DFT results

| Compound | Symmetry | System | Theory | Electron affinity [eV] |
|---|---|---|---|---|
| PdPtS$_{2}$ | - | (100)-cut slab, approximately 9 Å in thickness, {101}-oriented with respect to the parent tetragonal axes | PBE | 5.22 |
| In2AlP2As | Cm | (010) surface, 8.2 Å film | PBEsol | 4.04 |